At the r²SCAN+rVV10 level, the band of the symmetric Mo-Cl stretch of Cl bonded to Mo (one mode per cell) at the reacting site before the step O-MoCl4* + SiH4 → O-MoHCl3* + SiH3Cl (earlier: MoCl5 binds at O-H and loses Cl as HCl) on OH-terminated α-cristobalite SiO2(101) with 4.9 single Si-OH groups per nm² (1.6 nm² cell) shows a mean length of the stretching bonds of 2.255 Å and a Cartesian force constant between the bond's two atoms (along the bond) of 13.9 eV/Å².
According to r²SCAN, a Zn atom (bonded to 4 O; to 5 O without the defect; 2.50 Å from the defect) at an O vacancy (charge 0; the missing O was bonded to 1 In, 1 Ga and 2 Zn; nearest metals In at 1.5 Å, Zn at 1.8 Å, Ga at 2.0 Å, Zn at 2.5 Å and Ga at 3.6 Å) in amorphous In-Ga-Zn oxide (In:Ga:Zn = 1:3:2) (remark: such values missed their lab check; a learned potential made the glass) has a quadrupole coupling C_Q of ⁶⁷Zn of 20.2 MHz and a field-gradient asymmetry η of 0.09.
At the DFT-LDA level, the 16-formula-unit anatase TiO2 cell containing 1 substitutional Er_Ti and 1 interstitial H_i (lowest arrangement found, stress-free) (remark: the same calculation in r2SCAN+rVV10 missed its lab check; the rutile cell can't hold a distortion that may lower it; these methods wrongly put other TiO2 phases below rutile) shows an energy relative to the rutile phase of -22.6 meV per formula unit.
At the r²SCAN on r²SCAN+rVV10 geometries level, Br-doped 2H-MoTe2 (P63/mmc) with 2.08% of Te sites substituted (5.4×10²⁰ cm⁻³) (bulk layered crystal, periodic array of neutral dopants, at the undoped r2SCAN+rVV10 lattice, site symmetry m, no spin-orbit coupling) (remark: not checked against measurements; another form is close in energy, and other methods may prefer it) shows a shift of the valence band edge on doping (aligned at the host's cores) of -0.018 eV, a spectral weight kept by the valence band edge of 98 %, a share of the valence band edge on Br of 0.2 %, a spin splitting of the valence band edge (minority minus majority) of 0.028 eV, a shift of the conduction band edge on doping (aligned at the host's cores) of -0.018 eV and a spectral weight kept by the conduction band edge of 95 %.
According to r²SCAN, the substitutional Mn-Ru pair (both on Cu sites) in cubic copper (Fm-3m) (108-site supercell) (remark: not checked against measurements; only an order of magnitude, with no vibrational entropy) has a log10 of the equilibrium pairing constant (the pairs' concentration over the product of the lone atoms', all per host atom, in dilute solution at 100 °C) of 3.9 and a log10 of the equilibrium pairing constant (the pairs' concentration over the product of the lone atoms', all per host atom, in dilute solution at 400 °C) of 2.7.
According to r²SCAN+rVV10, a free-standing ZrO2 slab (parent phase: antipolar orthorhombic Pbca, orientation: (001), cation layers: 6) (indexed on a 10.1 × 5.3 × 5.1 Å cell, bare, doped with 1 Ge for Zr per 53 Å² cell, dopants in the middle layers) (remark: not checked against measurements; the k-mesh can miss a band edge) has an ionisation energy (face with the higher vacuum level) of 7.08 eV, an ionisation energy (face with the lower vacuum level) of 6.94 eV, an electron affinity (face with the higher vacuum level) of 3.25 eV, an electron affinity (face with the lower vacuum level) of 3.11 eV and a computed band gap (counting any surface states) of 3.83 eV.
According to r²SCAN, Cu substituting for Al at the coincidence interface of RhAl(110) with O-terminated α-quartz SiO2(0001) (one solute atom per 1.25 nm², matched at 10:6 surface cells, rotated by 0°, SiO2 strained by 0.9% and -1.1%) (remark: not checked against measurements; an idealized interface, with no sites tried inside the SiO2; the partner has distorted; the conductor would break within itself first; the fracture surfaces are metastable; the bare oxygen-rich face may have a lower form) has a free-surface segregation energy from a substitutional site in bulk RhAl (negative if bound) (solute on the RhAl fracture surface) of -0.42 eV.
According to binary-encounter-Bethe (BEB) theory on G0W0 levels//ωB97X-D3(BJ), gaseous InCl2(NH2) (name: amidodichloroindium) (remark: not checked against measurements) has a total electron-impact ionization cross section at 100 eV of 13.1 Å², a total electron-impact ionization cross section at 200 eV of 10.5 Å², a total electron-impact ionization cross section at 500 eV of 6.32 Å² and a total electron-impact ionization cross section at 1000 eV of 3.87 Å².
At the HSE06 on r²SCAN geometries level, an O atom (bonded to 3 In and 1 Zn; 3.91 Å from the defect) at an O vacancy holding one H (charge -1; as H on metal; the missing O was bonded to 2 In and 2 Zn; nearest metals Zn at 1.7 Å, In at 1.9 Å, Zn at 2.2 Å, In at 2.4 Å and Zn at 3.3 Å) in amorphous In-Ga-Zn-O (In:Ga:Zn = 3:1:1) (remark: such values missed their lab check; a learned potential made the glass; it may ionize in a larger cell; metals trap two of the electrons, and in HSE06 such forms are almost never as stable as charge +1) shows a quadrupole coupling C_Q of ¹⁷O of -0.74 MHz.
According to PBEsol on r²SCAN geometries, dissolved Sc in MoP (P-6m2) (rich limits set by the pure elements or spontaneous vacancies, ignoring other compounds) (remark: the same calculation in r2SCAN missed its lab check; this route is in doubt) has an equilibrium activation energy of diffusion by Mo vacancies, from its most stable site (Mo-rich) of 6.46 eV and an equilibrium activation energy of diffusion by Mo vacancies, from its most stable site (P-rich) of 4.93 eV.
According to r²SCAN+rVV10//rev-vdW-DF2, the reaction Ni(tmeda)(C2H4)Cl* → Ni(tmeda)Cl* + C2H4* on Al-terminated NiAl(100) (tmeda: tetramethylethylenediamine) (remark: the same calculation in rev-vdW-DF2 missed its lab check; a bond is so stretched that an adsorbate may be little more than its pieces; an earlier saddle may be higher; further bonds break past the saddle) has an activation barrier from the adsorbed reactant of 0.11 eV.
According to r²SCAN, one extra H2O molecule (intact or dissociated into two OH groups) in amorphous In-Ga-Zn-O (In:Ga:Zn = 1:1:2) (remark: a learned potential made the glass; not checked against measurements, and a related check on crystals missed) has a standard deviation over sites beside voids of the energy as two hydroxyls less that as the whole molecule of 0.27 eV.
At the PBEsol on r²SCAN+rVV10 geometries level, substitutional In on the Zn site at the 180° domain wall lying in the (21-30) plane of wurtzite ZnO (an IDB* with a kink every 2½ cells, whose step moves those kinks, charge +1, one defect per 89 Å² of wall) (remark: not checked against measurements; uncorrected for its images' field, which can attract the wall) shows a barrier for the wall to step through the defect (easier direction) of 0.243 eV, a barrier for the wall to step through the defect (harder direction) of 0.245 eV, a highest overall climb for the wall to pass the defect (easier direction) of 0.508 eV and a highest overall climb for the wall to pass the defect (harder direction) of 0.517 eV.
According to LAK on r²SCAN geometries, an O atom (bonded to 1 In and 2 Ga; 3.34 Å from the defect) at interstitial H (charge -1; as H on metal; nearest metals In at 1.7 Å, Zn at 2.7 Å, Zn at 2.9 Å, Ga at 3.3 Å and Ga at 3.8 Å) in amorphous In-Ga-Zn-O (In:Ga:Zn = 2:3:1) (remark: such values missed their lab check; a learned potential made the glass; usually not the lowest form at this charge; includes a lasting rearrangement of the glass) has a quadrupole coupling C_Q of ¹⁷O of 3.72 MHz.
According to r²SCAN+rVV10, one Ni adatom on the S-terminated face of free-standing Janus WSSe monolayer (2H phase) (remark: not checked against measurements) has a formation energy when neutral (from fcc Ni) of 1.79 eV.
According to TASK, a single O vacancy near where noncrystalline Al2O3 meets the (001) face of SnO (2.8 Å into the SnO from interface 2, at a site bonded to 4 Sn) (remark: one site in one model; one charge is only metastable; the same calculation in HSE06 missed its lab check) has a transition level above valence band of SnO (+1/0) of -0.08 eV.